DFT results

Ba$_{2}$TiNbO$_{6}$ (No. 225) by DFT-r2SCAN → volume 13 A^3/atom